Simulation summary

crystal; symmetry; system; functional; remark; result
O diffusion along the coincidence interface of Ir(111) with O-terminated α-quartz SiO2(0001); -; matched at 13:4 surface cells, rotated by 13.9°, SiO2 strained by -0.4% and -0.4%; RPBE; "the same calculation in r2SCAN missed its lab check; an idealized interface; metastable, as the host can rebuild around the defect; may depend on the cell's width"; "activation energy Q for diffusion parallel to [-101], incl. any defect formation 1.23 eV; activation energy Q for diffusion parallel to [1-21], incl. any defect formation 1.23 eV; activation energy in the easiest direction minus the bulk value -1.40 eV; E_a,gb(min) − E_a,bulk + ΔE_seg -4.23 eV"
hexagonal GaN; -; manganese–germanium complex (Mn_Ga–Ge_Ga), net spin moment: 3 μB for charge +2, 4 μB for charge +1; DD-r²SCAN + one-dimensional multiphonon theory with HSE06 coupling; "the pair isn't bound at some charges; from an extrapolated curve; such values missed their lab check badly, and real capture can be far faster"; hole-capture cross section of the +1 charge state at 300 K, direct multiphonon process 1.4e-16 cm²
H-terminated diamond(100)-(2×1), one H per dimer atom; -; etch step (*C)2(*CH)CH + H2O(g) → (*C)2CH(OH) + *CH2 (H2O breaking the C-C dimer bond), simulation box with 1.01 nm² in-plane area; HSE06-D3(BJ)//r²SCAN+rVV10 with a CCSD(T) cluster correction; not checked against measurements; "adsorption energy ΔE_ads of the unreacted species (more negative = more strongly bound) -0.11 eV; ΔE (separated reactants → product) 1.73 eV"
Ta substituting for Si at the coincidence interface of Si-terminated CoSi2(111) with Ta-terminated WC-type TaN(0001); -; one solute atom per 0.86 nm², matched at 7:12 surface cells, rotated by 10.9°, TaN strained by -2.2% and -2.2%; r²SCAN; "this method missed its lab check; an idealized interface, with no sites tried inside the TaN; the conductor would break within itself first"; "Rice-Wang strengthening energy per solute atom (positive = strengthening, negative = embrittling), solute remaining on the TaN surface 3.42 eV; areal change in work of separation caused by the solute (negative if embrittling), solute on the TaN fracture surface 0.64 J/m2"
Zn solute at a Σ7 (111) twist boundary in fcc Cu; -; areal solute density 1/1.16 nm⁻²; RPBE; the same calculation in r2SCAN missed its lab check; E_seg,min (from a bulk Cu substitutional site, negative if bound) -0.05 eV
the aqueous cleavage of the Si-O bond of Si(CH3)2-O in the ring Si(CH3)2O(SiH2O) (a cluster model of a low-k organosilicate) by acid hydrolysis with H3O⁺; -; 3 further explicit waters, etchant at 1 mol/L, associative path; DLPNO-CCSD(T)/CBS//B3LYP-D4 plus ωB97M-V/SMD solvation; "this method missed its lab check; probably too high, as the hydronium must stay beside the bond"; "maximum Gibbs energy rise from the reactants or any minimum to a later transition state at 25 °C 53.5 kJ mol⁻¹; common logarithm of the transition-state theory (TST) rate per bond per second in 1 molar etchant at 25 °C 3.4"
aniline adsorbed on AlN(10-10), with one OH on each top Al and one H on each top N; -; not dissociated, surface concentration 1.08E14 cm-2; rev-vdW-DF2//r²SCAN+rVV10; "not checked against measurements; the surface is metastable, as it has a lower form"; binding energy to the surface (negative if bound) -0.66 eV
the product complex of the gas-phase ligand exchange Ir(acac)3 + AlH3 → IrH(acac)2 + AlH2(acac); -; "singlet; acac: acetylacetonate"; PBE0-D3(BJ)//ωB97X-D3(BJ); not checked against measurements; enthalpy relative to the separated reactants at 298 K -281.9 kJ mol⁻¹
substitutional H on an O site in amorphous indium magnesium oxide (In/Mg = 5/1); -; -; DD-PBE0; "a learned potential made the glass; not checked against measurements"; site-to-site standard deviation of the minimum single-hop barrier from metal-bound H to a hydroxyl, q = +1 0.12 eV
hafnon (HfSiO4); -; fluorine–aluminum complex (F_O–Al_Si), charge -1, spin 1/2, about Cs symmetry, nucleus: O with 1 Si at 1.60 Å and 2 Hf at 2.18 to 2.19 Å, 2.18 Å from the atom with the most spin, mean of 2 alike; DD-PBE0 on HSE06 geometries; "this charge is never the stable one; the sign means little, as η is near 1"; nuclear quadrupole coupling constant of ¹⁷O 2.74 MHz
cubic PtAl2; Fm-3m; fluorite, under uniaxial compressive stress in the [111] direction; r²SCAN; -; "lowest phonon frequency at 4% compressive strain (small-supercell wavevectors, translational modes excluded, negative if imaginary) 1.43 THz; lowest phonon frequency at 6% compressive strain (small-supercell wavevectors, translational modes excluded, negative if imaginary) 0.76 THz"
gaseous InMe2(StBu); -; name: (tert-butanethiolato)dimethylindium; binary-encounter-Bethe (BEB) theory on G0W0 levels//ωB97X-D3(BJ); this method missed its lab check; peak value of the total electron ionisation cross-section Q_ion 27.4 Å²
bare bixbyite In2O3(111); -; ligand transfer O* + TaF5 → O-TaF4* + F*, which hands F to a top In atom (originally bonded to 5 O), 1.78 nm² cell; transition-state theory on RPBE//r²SCAN+rVV10; "not checked against measurements; a higher saddle may lie on the way; the barrier may be largely the molecule's release from another site; the ligand ends on another atom"; "log10 k_ads→TS (s⁻¹) at 150 °C, adsorbed state as reactant 6.0; log10 k_ads→TS (s⁻¹) at 250 °C, adsorbed state as reactant 7.4; log10 k_ads→TS (s⁻¹) at 350 °C, adsorbed state as reactant 8.4"
adsorbate-free W (110) facet; -; "Cl atom (in AlCl2; bonded to Al, and to W of the surface) of the adsorbed product of the step AlCl3 → AlCl2* + Cl*, 0.88 nm⁻² coverage"; RPBE ΔSCF on r²SCAN+rVV10 geometries; "not checked against measurements; the product may have lower forms"; ΔBE(Cl 2p3/2) vs. Cl bonded to Al in AlCl3(g) (adsorbate-free surface work function Φ added) -3.07 eV
cleavage of adsorbed Si2H6 into 2 surface-bound SiH3 fragments on the (111) surface of iridium already carrying 3.1 acetylacetonate groups per square nanometer; -; 1.61 nm² cell, acac: acetylacetonate; harmonic transition-state theory on RPBE//rev-vdW-DF2; "the layer has a lower arrangement that the search missed; the layer rearranges into a higher form than its reference, and a lower one may exist; the search may have missed a lower arrangement of the layer; the path may rise further; any barrier to entering the layer is left out; only an estimate, as no saddle converged"; log10 of the reactive sticking coefficient at 300 °C, neglecting site blocking by the layer -20.1
baddeleyite-type HfO2; -; hydrogen–niobium complex (H_i–Nb_Hf), charge +1, spin 1/2, about C1 symmetry, nucleus: Hf with 7 O at 2.04 to 2.24 Å, 3.41 Å from the atom with the most spin; PBEsol on HSE06 geometries; -; spin-up minus spin-down electron count in the atom's Voronoi cell 0.005 electrons